According to DFT (PBEsol), Hf2SnSiO8 in I-4m2, no. 119 has a direction-averaged optical dielectric constant of 4.343, a polarization-averaged long-wavelength refractive index of 2.084 and a birefringence Δn (n_e − n_o) of 0.130.

At the DFT (PBEsol) level, HfGeSiN4 in Cc, no. 9 shows a direction-averaged optical dielectric constant of 6.680 and a polarization-averaged long-wavelength refractive index of 2.585.

According to DFT (PBE), 3C-gallium(III) phosphide has a direction-averaged optical dielectric constant of 10.68, a polarization-averaged long-wavelength refractive index of 3.268 and a birefringence Δn (n_e − n_o) of 0.000. In experiments on it, the electronic permittivity is 8.8 (cubic) and the refractive index is 3.31.

At the DFT (PBEsol) level, SnGeO4 in I41md (remark: doubtful) shows a direction-averaged optical dielectric constant of 4.619 and a polarization-averaged long-wavelength refractive index of 2.149.

At the r2SCAN+D3(BJ)-ATM level, hafnium titanium oxide (HfTi3O8) in P-4m2, no. 115 shows a direction-averaged optical dielectric constant of 6.643.

At the DFT (PBE) level, Sr2H2BrCl in P4mm, no. 99 shows a direction-averaged optical dielectric constant of 3.658, a polarization-averaged long-wavelength refractive index of 1.913 and a birefringence Δn (n_e − n_o) of -0.007.

At the DFT (PBEsol) level, Ti2SiGeN4O2 in P1, no. 1 shows a direction-averaged optical dielectric constant of 4.876 and a polarization-averaged long-wavelength refractive index of 2.208.

At the DFT (PBEsol) level, indium gallium aluminum oxide (InGa2AlO6) in R3, no. 146 shows a direction-averaged optical dielectric constant of 4.247, a polarization-averaged long-wavelength refractive index of 2.061 and a birefringence Δn (n_e − n_o) of -0.054.

At the DFT (PBE) level, scandium indium aluminum nitride (ScInAl2N4) in Pm, no. 6 shows a direction-averaged optical dielectric constant of 5.916.

At the DFT (PBEsol) level, Cd2Zn2S3Se in Pm, no. 6 (remark: doubtful) shows a direction-averaged optical dielectric constant of 6.669 and a polarization-averaged long-wavelength refractive index of 2.583.

At the DFT (PBEsol) level, Sr2HfTiO6 in I4/m shows a direction-averaged optical dielectric constant of 5.251, a polarization-averaged long-wavelength refractive index of 2.292 and a birefringence Δn (n_e − n_o) of 0.020.

At the DFT (PBEsol) level, ferroelectric LN shows a direction-averaged optical dielectric constant of 5.483, a polarization-averaged long-wavelength refractive index of 2.341 and a birefringence Δn (n_e − n_o) of -0.036. In experiments on LiNbO3 (R3c), the electronic permittivity is 4.5 (single crystal, at 1060 nm, square of refractive index at 1.06 um), the refractive index is 2.2 (average index) and the size of the birefringence is 0.0898 (single crystal, at 650 nm).

According to DFT (r2SCAN), TiSnGeSiO8 in P1 has a direction-averaged optical dielectric constant of 2.645 and a polarization-averaged long-wavelength refractive index of 1.626.

At the DFT (PBEsol) level, ScInAlGaO6 in R3, no. 146 shows a direction-averaged optical dielectric constant of 4.407, a polarization-averaged long-wavelength refractive index of 2.099 and a birefringence Δn (n_e − n_o) of -0.077.

According to DFT (PBE), GaSc2AlB2N6 in Cm, no. 8 has a direction-averaged optical dielectric constant of 6.377 and a polarization-averaged long-wavelength refractive index of 2.525.

According to DFT (PBEsol), hexagonal lanthana has a direction-averaged optical dielectric constant of 4.865. Experimentally, it has an electronic permittivity of 4 (refractive index squared).

According to DFT (PBE), BN (boron nitride) in F-43m, no. 216 has a direction-averaged optical dielectric constant of 4.614. In experiments on it, the electronic permittivity is 4.5 (cubic, 300 K).

At the DFT (r2SCAN) level, ellisite (Tl3AsS3) in R3m shows a direction-averaged optical dielectric constant of 8.236 and a polarization-averaged long-wavelength refractive index of 2.870.

At the DFT (PBEsol) level, ScAlO3 (scandium aluminate) in R3c, no. 161 shows a direction-averaged optical dielectric constant of 4.242, a polarization-averaged long-wavelength refractive index of 2.060 and a birefringence Δn (n_e − n_o) of -0.065.

According to DFT (r2SCAN), NaTaO3 (sodium tantalum oxide) in R-3, no. 148 has a direction-averaged optical dielectric constant of 3.506, a polarization-averaged long-wavelength refractive index of 1.872 and a birefringence Δn (n_e − n_o) of -0.317.

According to DFT (r2SCAN), In2ScAlN4 in Cm has a direction-averaged optical dielectric constant of 6.067 and a polarization-averaged long-wavelength refractive index of 2.463.

At the DFT (PBEsol) level, LaYCl6 in P-6 shows a direction-averaged optical dielectric constant of 3.969, a polarization-averaged long-wavelength refractive index of 1.992 and a birefringence Δn (n_e − n_o) of 0.090.

According to DFT (PBEsol), Ga2GeSiO7 in Cm has a direction-averaged optical dielectric constant of 3.696 and a polarization-averaged long-wavelength refractive index of 1.923.

At the DFT (r2SCAN) level, yttrium lutetium oxide (YLu3O6) in Cm, no. 8 shows a direction-averaged optical dielectric constant of 4.197 and a polarization-averaged long-wavelength refractive index of 2.049.